Calculated properties

At the PBEsol level, Mn2RuC6P6 (#162) (remark: not the ground state) shows a stiffness matrix element C13 of 13.68 GPa, a stiffness matrix element C33 of 15.09 GPa, a stiffness matrix element C44 of 5.95 GPa, a maximum atom-resolved spin moment of 3.807 Bohr magnetons, a polycrystalline Poisson's ratio ν (Hill average) of 0.362 and a longitudinal wave velocity of the polycrystalline aggregate of 3.056 km s⁻¹.
According to PBEsol, CdZn7Te8 (P3m1) has a stiffness matrix element C13 of 27.41 GPa, a stiffness matrix element C33 of 96.86 GPa, a stiffness matrix element C44 of 17.85 GPa, a polycrystalline Poisson's ratio ν (Hill average) of 0.304, a longitudinal wave velocity of the polycrystalline aggregate of 3.667 km s⁻¹ and a speed of sound (shear waves, polycrystal) of 1.946 km s⁻¹.
According to PBEsol, LiAgGa2Se4 (#82) has a stiffness matrix element C13 of 40.82 GPa, a stiffness matrix element C33 of 60.39 GPa, a stiffness matrix element C44 of 24.81 GPa, a polycrystalline Poisson's ratio ν (Hill average) of 0.332, a longitudinal wave velocity of the polycrystalline aggregate of 3.783 km s⁻¹ and a speed of sound (shear waves, polycrystal) of 1.896 km s⁻¹.
At the r²SCAN level, FeCo4Ge3 (P4/mmm) shows a stiffness matrix element C13 of 129.3 GPa, a stiffness matrix element C33 of 274.8 GPa, a stiffness matrix element C44 of 24.73 GPa, a maximum atom-resolved spin moment of 3.178 Bohr magnetons and a polycrystalline Poisson's ratio ν (Hill average) of 0.388.
At the PBEsol level, ordered In0.4Ga0.2Al0.4N (#119) shows a stiffness matrix element C13 of 140.0 GPa, a stiffness matrix element C33 of 224.6 GPa, a stiffness matrix element C44 of 114.4 GPa, a polycrystalline Poisson's ratio ν (Hill average) of 0.293, an empirical Vickers hardness estimate of 12.33 GPa and a longitudinal wave velocity of the polycrystalline aggregate of 7.034 km s⁻¹.
According to HSE03, CdSiF6 (#148) has a stiffness matrix element C13 of 17.02 GPa, a stiffness matrix element C33 of 58.30 GPa, a stiffness matrix element C44 of 32.98 GPa, a polycrystalline Poisson's ratio ν (Hill average) of 0.101, a longitudinal wave velocity of the polycrystalline aggregate of 3.429 km s⁻¹ and a speed of sound (shear waves, polycrystal) of 2.285 km s⁻¹.
According to PBEsol, Ba2AgN (#160) has a stiffness matrix element C13 of 22.28 GPa, a stiffness matrix element C33 of 68.16 GPa, a stiffness matrix element C44 of 18.11 GPa, a polycrystalline Poisson's ratio ν (Hill average) of 0.322, a longitudinal wave velocity of the polycrystalline aggregate of 2.983 km s⁻¹ and a speed of sound (shear waves, polycrystal) of 1.530 km s⁻¹.
According to HSE06, Ti2MoRu (#123) has a stiffness matrix element C13 of 131.5 GPa, a stiffness matrix element C33 of 360.8 GPa, a stiffness matrix element C44 of 78.05 GPa, a polycrystalline Poisson's ratio ν (Hill average) of 0.325, a longitudinal wave velocity of the polycrystalline aggregate of 6.337 km s⁻¹ and a speed of sound (shear waves, polycrystal) of 3.226 km s⁻¹.
According to PBEsol, ordered Cd0.25Zn0.75S0.625Se0.375 (#156) has a stiffness matrix element C13 of 43.39 GPa, a stiffness matrix element C33 of 128.9 GPa, a stiffness matrix element C44 of 20.01 GPa, a polycrystalline Poisson's ratio ν (Hill average) of 0.332, a longitudinal wave velocity of the polycrystalline aggregate of 4.569 km s⁻¹ and a speed of sound (shear waves, polycrystal) of 2.291 km s⁻¹.
According to PBEsol, Fe8Co2AlSn (#139) has a stiffness matrix element C13 of 140.0 GPa, a stiffness matrix element C33 of 250.9 GPa, a stiffness matrix element C44 of 122.6 GPa, a maximum atom-resolved spin moment of 2.568 Bohr magnetons, a polycrystalline Poisson's ratio ν (Hill average) of 0.270 and a longitudinal wave velocity of the polycrystalline aggregate of 5.929 km s⁻¹.
According to PBEsol, CaBePH (#156) has a stiffness matrix element C13 of 30.47 GPa, a stiffness matrix element C33 of 105.8 GPa, a stiffness matrix element C44 of 63.13 GPa, a polycrystalline Poisson's ratio ν (Hill average) of 0.173, a longitudinal wave velocity of the polycrystalline aggregate of 7.837 km s⁻¹ and a speed of sound (shear waves, polycrystal) of 4.929 km s⁻¹.
At the HSE06 level, HfRhPtZn (#119) shows a stiffness matrix element C13 of 166.2 GPa, a stiffness matrix element C33 of 284.0 GPa, a stiffness matrix element C44 of 99.89 GPa, a polycrystalline Poisson's ratio ν (Hill average) of 0.322, a longitudinal wave velocity of the polycrystalline aggregate of 4.586 km s⁻¹ and a speed of sound (shear waves, polycrystal) of 2.350 km s⁻¹.